trigonal HfTa2O6 (P-3m1, no. 164) by MACE-MPA-0 (machine-learned potential) (remark: doubtful: it relaxed to a cell whose proportions differ from the given one's by over 8%) → incompressibility 293 GPa
Sn (Pm-3m) by PET-OMat-S (machine-learned potential) → incompressibility 47 GPa [experimental value: Sn (I41/amd): bulk modulus 54.2 GPa (isothermal)]
YInN2 (R-3m) by DFT-PBE → incompressibility 156 GPa
tetragonal ordered Ge0.5Si0.5S2 (P-4m2, no. 115) by SevenNet-l3i5+D3(BJ) (machine-learned potential) → incompressibility 28 GPa
MgZnSnO4 (Pmma) by MACE-MPA-0 (machine-learned potential) → incompressibility 135 GPa
tetragonal ordered Cd0.5Zn0.5Te (P-4m2, no. 115) by DFT (LDA) → incompressibility 51 GPa
cubic MnCd (Pm-3m, no. 221) by RPBE (remark: not the ground state) → incompressibility 63 GPa
Pt2ZnSe3 (P-3m1) by PET-OMat-S (machine-learned potential) → incompressibility 65 GPa
GaAlNP (R3m) by PET-OMat-S (machine-learned potential) → incompressibility 107 GPa
rhombohedral Mn3Co2O5 (R-3m, no. 166) by CHGNet 0.3.0 (machine-learned potential) → incompressibility 118 GPa
MoPb2 (P6222) by PET-MAD-S 1.6 (machine-learned potential) → incompressibility 95 GPa
hexagonal ordered In0.5Ga0.5Se (P-6m2, no. 187) by MACE-MPA-0+D3(BJ) (machine-learned potential) → incompressibility 31 GPa
wurtzite boron nitride by PET-MAD-S 1.6 (machine-learned potential) → incompressibility 364 GPa [experimental value: bulk modulus 410 GPa (wurtzite)]
triclinic Na2ZnSnO4 (P1, no. 1) by MACE-MPA-0+D3(BJ) (machine-learned potential) → incompressibility 101 GPa
tetragonal Ga4PN2Sb (I-42m, no. 121) by PET-OMAD-S (machine-learned potential) → incompressibility 98 GPa
wurtzite CdTe (P63mc) by PBEsol+D3 → incompressibility 46 GPa [experimental value: CdTe (cubic ZnS type, F-43m): bulk modulus 42 GPa (mean cation polyhedral modulus, equals crystal's by symmetry)]
CsCl-type LuMg by PET-MAD-S 1.6 (machine-learned potential) → incompressibility 45 GPa
trigonal VI2 (vanadium diiodide) (P-3m1, no. 164) by DFT (LDA) → incompressibility 24 GPa [experimental value: bulk modulus 27.4 GPa]
LiGaTe2 (R-3m) by PET-OMAD-S (machine-learned potential) → incompressibility 37 GPa
delta-vanadium nitride, with the lattice vectors of TiN by DFT-PBEsol → incompressibility 224 GPa [experimental value: VN (B1, Fm-3m): bulk modulus 268 GPa (film on MgO substrate, may not reflect bulk value)]
hexagonal NbCrAlC (P6_3mc, no. 186) by MACE-MPA-0 (machine-learned potential) → incompressibility 179 GPa
monoclinic ordered In0.25Al0.75P0.5Sb0.5 (Pm, no. 6) by MACE-MPA-0 (machine-learned potential) → incompressibility 65 GPa
Zn3STe2 (P3m1) by DFT-PBE → incompressibility 49 GPa
trigonal Sr3SnTi2O9 (P-3m1, no. 164) by rigid-ion Morse (force field) → incompressibility 164 GPa